DFT results

compound; space group; functional; remark; result
SrSn2; #186; r2SCAN meta-GGA; -; "number of electrons in occupied 5s states per Sn atom 1.5; mean energy of the filled tin 5s states measured from the Fermi level -7.96 eV; number of electrons in occupied 5p states per Sn atom 3.1; mean energy of the filled tin 5p states measured from the Fermi level -2.98 eV"
InGeTe3; #11; r²SCAN+rVV10; elastically unstable; "elastic constant C11 56.2 GPa; elastic constant C12 25.7 GPa; elastic constant C13 19.9 GPa; elastic constant C22 62.5 GPa; elastic constant C23 21.3 GPa; elastic constant C33 58.5 GPa"
RbGe3P3; #26; r²SCAN+rVV10; -; occupied P 3p band centre relative to the VBM -2.83 eV
In2GaI3; #71; r²SCAN+rVV10; -; formation enthalpy -0.39 eV per atom
NaThON; #166; r2SCAN meta-GGA; -; calculated E_gap 1.75 eV
Y2Ag3SnS6; #12; r2SCAN meta-GGA; -; atomic volume 21.2 Å³/atom
YZr5Ru6; #65; r2SCAN meta-GGA; -; "unscreened Drude plasma frequency ħω_p 4.74 eV; smallest eigenvalue of the unscreened plasma frequency tensor 4.67 eV; lowest bulk plasmon energy 11.63 eV; fraction of incident sunlight absorbed by an opaque specimen 45 %; visible light transmission (VLT) through a 10 nm film 24 %; bandwidth of hyperbolic dispersion 0.00 eV"
HfTaNb4; #12; r2SCAN meta-GGA; -; "interband imaginary permittivity ε″ at 3 eV 17; interband imaginary permittivity ε″ at 5 eV 18"
TaVMo2B4; #38; r2SCAN meta-GGA; -; "number of electrons in occupied 5d states per Ta atom 3.9; mean energy of the filled tantalum 5d states measured from the Fermi level -3.94 eV; number of electrons in occupied 3d states per V atom 3.8; mean energy of the filled vanadium 3d states measured from the Fermi level -2.66 eV; number of electrons in occupied 4d states per Mo atom 5.2; mean energy of the filled molybdenum 4d states measured from the Fermi level -3.66 eV"
TiCu2Zn; #123; r2SCAN meta-GGA; -; "bandwidth of hyperbolic dispersion 0.00 eV; mean imaginary dielectric constant ε₂ due to interband transitions at wavelengths of 800 to 2500 nm 27"
Sr2GaSn2; C2/m; r2SCAN meta-GGA; -; "intraband plasma frequency 1.58 eV; rms band velocity at the Fermi level 3.58 ×10⁵ m/s; ρ·λ 77.4 ×10⁻¹⁶ Ω m²; lowest Drude plasma frequency 1.25 eV; maximum plasma frequency 1.92 eV; resistivity–mean free path product along the best axis 55.7 ×10⁻¹⁶ Ω m²"
Ga2TiO5; P21; r2SCAN meta-GGA; -; "electron effective mass along the b axis 2.1 mₑ; electron effective mass m_e* at 12° to [101] 3.0 mₑ; electron effective mass m_e* at 8° to [10−1] 4.1 mₑ"
Fe3O2(BO3); Pbam; r²SCAN+U; -; VB1–VB2 splitting in the spin channel of the VBM 0.00 eV
La6PtAu5; #71; r2SCAN meta-GGA; -; "400–700 nm absorption cross section per volume of a sphere in water in the small-particle limit 30 μm²/μm³; 700–1350 nm absorption cross section per volume of a sphere in water in the small-particle limit 7.3 μm²/μm³"
K2NaCuF6 elpasolite; -; HSE06 hybrid DFT; -; calculated direct band gap 4.21 eV
C4H12BrP; #186; r²SCAN+rVV10; -; effective mass of electrons 0.56 mₑ